| Compound | Symmetry | Case | Theory | Density of states within about 0.4 eV of the Fermi level [states/eV per atom] |
|---|---|---|---|---|
| Ru2B3 | #194 | gallium substituting for boron (3-fold site), 16.7% Ga substitution | optB88-vdW | 0.326 |
| Co3CuAl4 | #10 | nickel substituting for copper, 1/4 substitution | DFT-PBEsol | 0.575 |
| WInO4 | P21/c | - | DFT-r2SCAN | 0.397 |
| MgHf2C | #166 | nitrogen substituting for carbon, 1/13 substitution | DFT-r2SCAN | 0.419 |